Computed values

| Compound | Symmetry | System | Method | V/N [Å³ per atom] |
|---|---|---|---|---|
| CaGa₂P₂ | No. 194 | +2.4% (0001) biaxial strain | DFT (PBE) | 22.2 |